First-principles data

Calculations on Co$_{2}$Ni$_{2}$Cu intermetallic [R$\bar{3}$m] ((0001) in-plane biaxial strain of -3%) with PBEsol yield a total magnetic moment per atom of 0.86 Bohr magnetons per atom.

Calculations on Pb2FeNbO6 [Fm-3m] (spins alternating (001) planes) with PBE yield a total magnetic moment per atom of 0.00 Bohr magnetons per atom.

With r2SCAN, we obtain for CaCo11O16 [P-4m2] a total magnetic moment per atom of 0.11 Bohr magnetons per atom.

Calculations on thortveitite-type Mn$_{2}$P$_{2}$O$_{7}$ with r2SCAN yield a total magnetic moment per atom of 0.91 Bohr magnetons per atom.

Calculations on the lithium vanadium fluoride LiVF$_{3}$ [R$\bar{3}$] ((0001) in-plane biaxial strain of +1%) with PBEsol yield a total magnetic moment per atom of 0.00 Bohr magnetons per atom.

With PBE+U, we obtain for K4Cr2O5 [C2/c] a total magnetic moment per atom of 0.00 Bohr magnetons per atom.

With PBEsol, we obtain for MnFeCo$_{6}$ intermetallic [P4/mmm] (remark: doubtful) a total magnetic moment per atom of 1.47 Bohr magnetons per atom.

With WC, we obtain for Rb2KCrF6 [Fm-3m] a total magnetic moment per atom of 0.30 Bohr magnetons per atom.

With r2SCAN, we obtain for Ag2MnC2O6 [#14] a total magnetic moment per atom of 0.00 Bohr magnetons per atom.

Calculations on MnFeO2 [I41/amd] with PBEsol yield a total magnetic moment per atom of 2.11 Bohr magnetons per atom.

Calculations on SbMnO$_{3}$ [I4mm] with rev-vdW-DF2 yield a total magnetic moment per atom of 0.00 Bohr magnetons per atom.

Calculations on NiAs-type CrTe ((11$\bar{2}$0) in-plane biaxial strain of +1.2%) with LDA yield a total magnetic moment per atom of 1.81 Bohr magnetons per atom. Experiment gives unstrained CrTe (hexagonal pyrrhotite structure, P63/mmc) a saturation moment per atom of 1.2 μB (0 K).

Calculations on the lithium strontium manganese fluoride LiSrMn$_{2}$F$_{11}$ [I4/mcm] with r2SCAN yield a total magnetic moment per atom of 0.40 Bohr magnetons per atom.

Calculations on Sr2FeOsO6 [Fm-3m] with PBE (remark: doubtful) yield a total magnetic moment per atom of 0.61 Bohr magnetons per atom.

With PBEsol, we obtain for Ba2FeTeO6 [P4/mmm] (P4/mmm order with 67% unlike pairs) a total magnetic moment per atom of 0.42 Bohr magnetons per atom.

With PBE, we obtain for the manganese sulfide MnS [P6$_{3}$/mmc] (fixed MnSe cell) a total magnetic moment per atom of 2.37 Bohr magnetons per atom.